Crystal  Symmetry  Theory  Theoretical bandgap energy [eV]
Hf2InAlC  P4/mmm, No. 123  r2SCAN  0.0
NaInSnF6  P312, No. 149  r2SCAN  3.3